First-principles data

formula & case & method & remark & result \\
\hline
cyclo[CH2CH2CH2CH2CH2CH2] adsorbed on Al/Ru-terminated RuAl(110) & - & detailed balance with unit sticking on optB88-vdW//rev-vdW-DF2 & the same calculation in rev-vdW-DF2 missed its lab check on binding energies & log10 of the desorption rate constant in s⁻¹ (200 °C) 7.0; log10 of the desorption rate constant in s⁻¹ (300 °C) 8.4; log10 of the desorption rate constant in s⁻¹ (400 °C) 9.4 \\
BH₂OC(CH₃)(CHC(CH₃)(O)) surface species on Rh(100) & - & detailed balance with unit sticking on optB88-vdW//rev-vdW-DF2 & the same calculation in rev-vdW-DF2 missed its lab check on binding energies; a lower, chelated state may have been missed; some starts fell apart, so it may be short-lived & log10 of the desorption rate constant in s⁻¹ (200 °C) -4.2; log10 of the desorption rate constant in s⁻¹ (300 °C) -0.2; log10 of the desorption rate constant in s⁻¹ (400 °C) 2.6 \\
CH3CH(CH3)NCHCH3 adsorbed on Al/Cu-terminated η2-CuAl(001) (axes b < c < a) & - & detailed balance with unit sticking on optB88-vdW//rev-vdW-DF2 & the same calculation in rev-vdW-DF2 missed its lab check on binding energies & log10 of the desorption rate constant in s⁻¹ (200 °C) -1.0; log10 of the desorption rate constant in s⁻¹ (300 °C) 2.4; log10 of the desorption rate constant in s⁻¹ (400 °C) 4.8 \\
Al(CH₃)₂Cl on the Al-terminated (101̄1) surface of Ni₂Al₃ & - & detailed balance with unit sticking on r²SCAN+rVV10//rev-vdW-DF2 & the same calculation in rev-vdW-DF2 missed its lab check on binding energies & log10 of the desorption rate constant in s⁻¹ (200 °C) -1.0; log10 of the desorption rate constant in s⁻¹ (300 °C) 2.3; log10 of the desorption rate constant in s⁻¹ (400 °C) 4.5 \\
AlCpCl2 adsorbed on Al-terminated D023-ZrAl3(110) & - & detailed balance with unit sticking on r²SCAN+rVV10//rev-vdW-DF2 & the same calculation in rev-vdW-DF2 missed its lab check on binding energies & log10 of the desorption rate constant in s⁻¹ (200 °C) -6.5; log10 of the desorption rate constant in s⁻¹ (300 °C) -2.3; log10 of the desorption rate constant in s⁻¹ (400 °C) 0.6 \\
SiCl₃F adsorbed on Si-terminated ZrSi₂(021) (c < a < b) & - & detailed balance with unit sticking on r²SCAN+rVV10//rev-vdW-DF2 & the same calculation in rev-vdW-DF2 missed its lab check on binding energies & log10 of the desorption rate constant in s⁻¹ (200 °C) 12.8; log10 of the desorption rate constant in s⁻¹ (300 °C) 13.3; log10 of the desorption rate constant in s⁻¹ (400 °C) 13.6 \\
adsorbed HF on θ-CuAl₂(101) with mixed Al/Cu termination & - & detailed balance with unit sticking on r²SCAN+rVV10//rev-vdW-DF2 & the same calculation in rev-vdW-DF2 missed its lab check on binding energies & log10 of the desorption rate constant in s⁻¹ (200 °C) 11.5; log10 of the desorption rate constant in s⁻¹ (300 °C) 11.9; log10 of the desorption rate constant in s⁻¹ (400 °C) 12.1 \\
Pt(111) with adsorbed CH₃C(CH₂)NH₂ & - & detailed balance with unit sticking on rev-vdW-DF2 & this method missed its lab check on binding energies & log10 of the desorption rate constant in s⁻¹ (200 °C) -1.9; log10 of the desorption rate constant in s⁻¹ (300 °C) 1.8; log10 of the desorption rate constant in s⁻¹ (400 °C) 4.3 \\
Ir(100) with adsorbed CO & - & detailed balance with unit sticking on RPBE//rev-vdW-DF2 & the same calculation in rev-vdW-DF2 missed its lab check on binding energies & log10 of the desorption rate constant in s⁻¹ (200 °C) -3.6; log10 of the desorption rate constant in s⁻¹ (300 °C) -0.3; log10 of the desorption rate constant in s⁻¹ (400 °C) 2.0 \\
N,N'-dimethylacetamidinate complex Al(Me-amd)(CH₃)₂ adsorbed on Ru(101̄5) & Me-amd: N,N'-dimethylacetamidinate & detailed balance with unit sticking on rev-vdW-DF2 & this method missed its lab check on binding energies; some starts fell apart, so it may be short-lived & log10 of the desorption rate constant in s⁻¹ (400 °C) -1.5 \\
Mo(PF₃)₆ adsorbed on the (110) facet of tetragonal-phase MoSi₂ terminated by molybdenum and silicon & - & detailed balance with unit sticking on optB88-vdW//rev-vdW-DF2 & the same calculation in rev-vdW-DF2 missed its lab check on binding energies & log10 of the desorption rate constant in s⁻¹ (200 °C) 9.9; log10 of the desorption rate constant in s⁻¹ (300 °C) 11.1; log10 of the desorption rate constant in s⁻¹ (400 °C) 12.0 \\
Hf(N(CH₃)₂)3Cp adsorbate on the (100) face of HfN terminated by hafnium and nitrogen & - & detailed balance with unit sticking on r²SCAN+rVV10//rev-vdW-DF2 & the same calculation in rev-vdW-DF2 missed its lab check on binding energies; some starts fell apart, so it may be short-lived & log10 of the desorption rate constant in s⁻¹ (200 °C) -8.4; log10 of the desorption rate constant in s⁻¹ (300 °C) -3.0; log10 of the desorption rate constant in s⁻¹ (400 °C) 0.8 \\